Calculated properties

clean amorphous InGaZnO4, surface Zn atom (bonded to 3 O; 3.0 Å below the surface's top heavy atom) by HSE06 ΔSCF on r2SCAN+rVV10 geometries (remark: its lab check passed, but had no case like this; one small patch, and a learned potential made the glass) -> XPS chemical shift of Zn 2p3/2 from the substrate component 0.33 eV
hydroxylated wz-ZnO(0001) (5.6 μ-OH nm⁻²), surface Zn atom (bonded to 4 O; 1.2 Å below the adsorbate-free surface's top heavy atom; one of 2 alike) beside the adsorbed product of the step O-H* + ZnEt2 → O-ZnEt* + C2H6, coverage 0.92 × 10¹⁴ cm⁻² by HSE06 ΔSCF on r2SCAN+rVV10 geometries (remark: its lab check passed, but had no case like this; the slab has an unscreened polarization field; the slab's own field lowers the top's lines by roughly 0.2 eV against the substrate's; the product may have lower forms) -> XPS chemical shift of Zn 2p3/2 from the substrate component 0.40 eV